Simulation summary

PtSnS4, freestanding sheet
functional: HSEsol
electron affinity: 4.64 eV

ferroelectric orthorhombic ZrO2, (100) surface plane, film thickness 10.4 Å
functional: HSE06@PBE
electron affinity: 3.09 eV
experiment: ZrO2 (phase not stated): electron affinity 2.5 eV

matlockite (PbFCl) [P4/nmm, no. 129], (100) surface plane, film thickness 10.2 Å
functional: DFT-LDA
electron affinity: 3.27 eV

Bi2S3, sheet
functional: HSE06@PBE
electron affinity: 4.19 eV